monoclinic HfO₂, (W_{Hf}–Sc_{Hf}) defect complex, charge 0, spin 1/2, about C1 symmetry, nucleus: Sc with 7 O at 2.05 to 2.31 Å, part of the defect, 3.26 Å from the atom with the most spin | HSE06 (remark: transition-metal guests' couplings missed their lab check) | principal ⁴⁵Sc hyperfine value (smallest in size): 7.85 MHz | principal ⁴⁵Sc hyperfine value (middle in size): 8.50 MHz | principal ⁴⁵Sc hyperfine value (largest in size): 11.2 MHz | core-polarization part of the isotropic ⁴⁵Sc hyperfine coupling: -0.13 MHz